Calculations on the (110) NaTl-type AlLi surface (11.2-Å-thick slab) with PET-OMat-S (machine-learned potential) yield a surface energy per unit area of 0.72 J m⁻².
Calculations on a (100)-oriented surface of Fe-Co compound FeCo4 (No. 12) (7.1-Å-thick slab) with MEAM (force field) yield a surface energy per unit area of 2.14 J m⁻².
Calculations on the (010) Ge2N2O surface (No. 9) (8.1-Å-thick slab) with PBEsol yield a surface energy per unit area of 1.49 J m⁻².
With PBEsol, we obtain for the (100) ordered W0.5Mo0.5Si2 surface (No. 12) (15.6-Å-thick slab) a surface energy per unit area of 2.73 J m⁻².